Simulation summary

Crystal & Symmetry & Functional & Atomic volume [Å3/atom] \\
\hline
copper zinc aluminum sulfide (CuZn$_{2}$AlS$_{4}$) & I$\bar{4}$2m, #121 & r2SCAN & 19.0 \\